First-principles data

DFT-HSE06 run on orthorhombic CsCF₅ (Amm2) finished: theoretical band gap = 6.28 eV
DFT-HSE06 run on monoclinic C₆H₈CdClO₃P (C2/c) finished: theoretical band gap = 4.68 eV
DFT-HSE06 run on triclinic CaCoO₃ (P1̄) finished: theoretical band gap = 2.81 eV
DFT-HSE06 run on triclinic (NH₄)₂Ni(H₂P₂O₇)₂·2H₂O (P1̄) finished: theoretical band gap = 6.20 eV
DFT-HSE06 run on orthorhombic Co₃B (Cmcm) finished: theoretical band gap = 0.00 eV; vs experimental value: Co3B (Pnma): band gap = 0 eV (a metal, no gap)
DFT-r2SCAN run on orthorhombic Sc₄In₃Ge (Pmm2) finished: theoretical band gap = 0.00 eV
DFT-HSE06 run on Fr2Be3S4 (Ibam) finished: theoretical band gap = 3.90 eV
DFT-HSE06 run on K3Ac2PuS6 (C2/m) finished: theoretical band gap = 2.84 eV